First-principles data

diamond cubic Si (Fd-3m), Br hopping between interstitial positions, path: the lowest for long-range travel, charge +1 / r2SCAN meta-GGA (remark: a change of spin could lower the barrier; a rival form or path lies close; this method missed its lab check) / ΔP_min, lowest principal value of the transition-state elastic dipole tensor less the orientational average of the ground-state one (P > 0 for expansion): -4.8 eV / intermediate principal value of the saddle-point elastic dipole tensor relative to the orientation-averaged ground state (positive = expansive): 2.8 eV / maximum eigenvalue of the elastic dipole difference P_saddle − ⟨Pgs⟩, with ⟨ ⟩ the average over orientations (positive = expansive): 7.8 eV
Cu2O (Pn-3m), Na hopping between interstitial positions, path: the lowest for long-range travel, charge +1 / r2SCAN meta-GGA (remark: not checked against measurements) / ΔP_min, lowest principal value of the transition-state elastic dipole tensor less the orientational average of the ground-state one (P > 0 for expansion): -2.8 eV / intermediate principal value of the saddle-point elastic dipole tensor relative to the orientation-averaged ground state (positive = expansive): -2.5 eV / maximum eigenvalue of the elastic dipole difference P_saddle − ⟨Pgs⟩, with ⟨ ⟩ the average over orientations (positive = expansive): 2.5 eV